## gaseous TaCl4(NC4H8), NC4H8: pyrrolidino
PBE0-D3(BJ) results
shortest Ta-Cl bond length (center to ligand): 2.303 Å
longest Ta–Cl distance from central atom to ligand: 2.336 Å
Ta-N bond length (central atom to ligand): 1.900 Å
intrinsic atomic orbital charge on the central Ta: 1.36 e
QTAIM charge on the central Ta: 2.61 e

## gaseous TaCl3(OH)2
PBE0-D3(BJ) results
shortest Ta-Cl bond length (center to ligand): 2.282 Å
longest Ta–Cl distance from central atom to ligand: 2.375 Å
Ta-O bond length (central atom to ligand): 1.871 Å
intrinsic atomic orbital charge on the central Ta: 1.61 e
QTAIM charge on the central Ta: 2.83 e

## gaseous TaCl4(NiPr2)
PBE0-D3(BJ) results
shortest Ta-Cl bond length (center to ligand): 2.286 Å
longest Ta–Cl distance from central atom to ligand: 2.354 Å
Ta-N bond length (central atom to ligand): 1.898 Å
intrinsic atomic orbital charge on the central Ta: 1.35 e
QTAIM charge on the central Ta: 2.61 e

## gaseous TaCl4(NMe2)⁺, doublet, cation of: tetrachloro(dimethylamido)tantalum
ωB97X-D3(BJ) results
shortest center-to-ligand Ta-Cl distance: 2.222 Å
longest Ta–Cl distance from the central atom to a ligand: 2.290 Å
interatomic distance d(Ta-N): 2.136 Å
smallest Cl–Ta–Cl bond angle: 97 degrees
largest chlorine–tantalum–chlorine bond angle: 155 degrees
smallest Cl–Ta–N bond angle: 77 degrees

## gaseous TaCl3(NMe2)⁺, singlet, cation of: trichloro(dimethylamido)tantalum
ωB97X-D3(BJ) results
shortest center-to-ligand Ta-Cl distance: 2.218 Å
longest Ta–Cl distance from the central atom to a ligand: 2.238 Å
interatomic distance d(Ta-N): 1.876 Å
smallest Cl–Ta–Cl bond angle: 110 degrees
largest chlorine–tantalum–chlorine bond angle: 112 degrees
angle Cl-Ta-N: 108 degrees

## gaseous TaCl4Br⁻, doublet, anion of: bromotetrachlorotantalum
ωB97X-D3(BJ) results
shortest center-to-ligand Ta-Cl distance: 2.324 Å
longest Ta–Cl distance from the central atom to a ligand: 2.403 Å
interatomic distance d(Ta-Br): 2.482 Å
smallest Br–Ta–Cl bond angle: 90 degrees
maximum Br-Ta-Cl angle: 117 degrees
smallest Cl–Ta–Cl bond angle: 90 degrees

## gaseous TaCl4(OtBu)⁺, doublet, cation of: (tert-butoxo)tetrachlorotantalum
ωB97X-D3(BJ) results
shortest center-to-ligand Ta-Cl distance: 2.246 Å
longest Ta–Cl distance from the central atom to a ligand: 2.428 Å
interatomic distance d(Ta-O): 1.763 Å
smallest Cl–Ta–Cl bond angle: 63 degrees
largest chlorine–tantalum–chlorine bond angle: 144 degrees
smallest Cl–Ta–O bond angle: 105 degrees

## gaseous TaCl5(NMe3)⁺, doublet, in loosely held pieces, cation of: pentachloro(trimethylamine)tantalum
ωB97X-D3(BJ) results
minimum internuclear distance r_min(Ta–Cl): 2.244 Å
interatomic distance d(Ta-N): 4.987 Å

## gaseous TaCl5(CO)
PBE0-D3(BJ) results
shortest Ta-Cl bond length (center to ligand): 2.254 Å
longest Ta–Cl distance from central atom to ligand: 2.322 Å
Ta-C bond length (central atom to ligand): 2.359 Å
intrinsic atomic orbital charge on the central Ta: 1.24 e
QTAIM charge on the central Ta: 2.64 e

## gaseous TaCl4(acac), acac: acetylacetonato
PBE0-D3(BJ) results
shortest Ta-Cl bond length (center to ligand): 2.292 Å
longest Ta–Cl distance from central atom to ligand: 2.332 Å
Ta-O bond length (central atom to ligand): 2.044 Å
intrinsic atomic orbital charge on the central Ta: 1.46 e
QTAIM charge on the central Ta: 2.81 e

## gaseous TaCl4Br⁺, doublet, cation of: bromotetrachlorotantalum
ωB97X-D3(BJ) results
shortest center-to-ligand Ta-Cl distance: 2.210 Å
longest Ta–Cl distance from the central atom to a ligand: 2.335 Å
interatomic distance d(Ta-Br): 2.631 Å
smallest Br–Ta–Cl bond angle: 65 degrees
maximum Br-Ta-Cl angle: 156 degrees
smallest Cl–Ta–Cl bond angle: 91 degrees

## gaseous TaCl4(dmp)⁻, doublet, anion of: tetrachloro(3-dimethylaminopropyl)tantalum
ωB97X-D3(BJ) results
shortest center-to-ligand Ta-Cl distance: 2.365 Å
longest Ta–Cl distance from the central atom to a ligand: 2.440 Å
distance between the central Ta atom and a coordinating C atom: 2.208 Å
interatomic distance d(Ta-N): 2.442 Å
smallest C–Ta–Cl bond angle: 86 degrees
maximum C-Ta-Cl angle: 157 degrees